formula	symmetry	theory	ε(0)	experiment
cubic RhAsTe	P2_13, cubic	r2SCAN	27	-
orthorhombic divanadium pentoxide (V2O5)	Pbcm, orthorhombic	r2SCAN+rVV10	88	V2O5 (Pmmn): static permittivity 13.8
ilmenite-type ZnSiO3	R-3	r2SCAN	12	-
trigonal Th2(CN2)N2	P-3m1, trigonal	r2SCAN	18	-